Computed values

1. Ti6Rh7Al16 [Fm-3m]: r2SCAN near-Fermi-level density of states (DOS, window half-width ≈ 0.4 eV) 0.520 states/eV per atom
2. Mo2S2SeTe [Pm], sheet, 1L: LDA (remark: doubtful: it includes the strain energy of another functional's geometry) formation energy -0.75 eV/atom